Calculated properties

Compound	Functional	Valence offset (film less substrate) [eV]	Conduction offset (film less substrate) [eV]
BaSnO$_3$(110) covered by perovskite CaSnO$_3$(001)	r²SCAN+rVV10 with HSE06 band edges	-0.0264	1.60
P-3m1 SnS2(0001) on P-3m1 MgI2(0001), fit 2	r²SCAN+rVV10 with HSE06 band edges	-0.576	-2.43